First-principles data

According to mBEEF, Nb2VAu (P4/mmm, no. 123) has a volume of 16 Å³ per atom.
At the GAM level, HfZrCO (R3m) shows a computed band gap of 0.0 eV.
At the DFT (LDA) level, ordered Cd0.8Zn0.2Se (I-4m2, no. 119) shows a computed smallest direct gap of 0.507 eV.
According to hybrid DFT (HSE06), Ca3ZnAg2 (P4/mmm) (remark: without LO-TO splitting) has a top optical phonon of 151 cm⁻¹.
At the DFT-PBEsol level, YNi2Ge (P63/mmc, no. 194) shows an elastic constant C33 of 98.52 GPa, an elastic constant C44 of 42.20 GPa, a Poisson's ratio (Hill average) of 0.290, a longitudinal speed of sound in a polycrystal of 4.841 km/s, a transverse speed of sound in a polycrystal of 2.635 km/s and an elastic Debye temperature of 348.7 K.
At the SevenNet-0 (machine-learned potential) level, NbNiCu2 (Pmmn, no. 59) (remark: doubtful: it relaxed to a cell whose proportions differ from the given one's by over 8%) shows a shear modulus (Hill average) of 35.09 GPa, a Young's modulus (Hill average) of 98.83 GPa, a Poisson's ratio (Hill average) of 0.408, a longitudinal speed of sound in a polycrystal of 5.043 km/s, a transverse speed of sound in a polycrystal of 1.985 km/s and an elastic Debye temperature of 284.9 K.
At the DFT-PBEsol level, Ta4Cu2Ni (Cmmm, no. 65) shows a density of states within about 0.4 eV of the Fermi level of 0.885 states/eV per atom, a highest zone-centre vibration of the computed cell of 316.4 cm⁻¹ and an energy of mixing from Ta4Cu3 and Ta4Ni3 in the P6/mmm structure of 15.68 meV/atom.
According to DFT (LDA), ordered AgGaTe0.5Se1.5 (C2, no. 5) has an energy of formation of -0.3 eV per atom.